Simulation summary

* MoTiSi (space group Pnma), neutral Mo-on-Ti antisite, supercell of 24 atoms: vdW-DF-C09 density of states within about 0.4 eV of the Fermi level 0.601 states/eV per atom
* ZnMn$_{2}$C (space group P6$_{3}$/mmc), neutral Zn-site vacancy, supercell of 32 atoms: r²SCAN density of states within about 0.4 eV of the Fermi level 0.441 states/eV per atom, spin polarisation near the Fermi level -43.16 %, net spin moment of the cell 40.44 μB, largest spin moment on one atom 2.731 μB
* GaNb$_{4}$C$_{2}$P (space group P$\bar{6}$m2), neutral C-site vacancy, supercell of 32 atoms: r2SCAN+rVV10+SOC density of states within about 0.4 eV of the Fermi level 0.394 states/eV per atom
* TiLaO$_{3}$ (space group P$\bar{1}$): PBEsol (remark: doubtful: the average over energy may be far from the value at the Fermi level itself, and can even change the other way) density of states within about 0.4 eV of the Fermi level 0.308 states/eV per atom
* Ga$_{3}$NiSc$_{3}$Si$_{2}$ (space group P31m), neutral Ga-on-Si antisite, supercell of 27 atoms: r2SCAN+SOC density of states within about 0.4 eV of the Fermi level 0.405 states/eV per atom
* Sr2Au4ZnSi3 (space group P-4m2): r²SCAN density of states within about 0.4 eV of the Fermi level 0.370 states/eV per atom
* AlNiCoFe (space group F$\bar{4}$3m): LDA density of states within about 0.4 eV of the Fermi level 1.047 states/eV per atom, spin polarisation near the Fermi level -57.92 %, largest spin moment on one atom 2.548 μB
* WMoCuAl5 (space group P4/mmm), Ti substituting for W, 1 in 4: PBEsol density of states within about 0.4 eV of the Fermi level 0.306 states/eV per atom
* TiTa$_{4}$C$_{5}$ (space group R$\bar{3}$m), substitutional Hf on the Ta site (site 2 of 2), sublattice concentration 1/16: r²SCAN density of states within about 0.4 eV of the Fermi level 0.293 states/eV per atom
* GaRh$_{9}$W$_{2}$ (space group P4/mmm): GAM density of states within about 0.4 eV of the Fermi level 0.756 states/eV per atom
* Rh$_{2}$WMg (space group P4/mmm): r2SCAN+SOC density of states within about 0.4 eV of the Fermi level 0.570 states/eV per atom
* In$_{2}$AgMnTe$_{4}$ (space group I$\bar{4}$2m): optPBE-vdW density of states within about 0.4 eV of the Fermi level 0.351 states/eV per atom, spin polarisation near the Fermi level -54.74 %, largest spin moment on one atom 3.977 μB